Computed values

Q: What does r²SCAN give for Ba7Ir2O13 (space group P1, No. 1)?
A: The cell volume per atom is 18.3 Å³ per atom.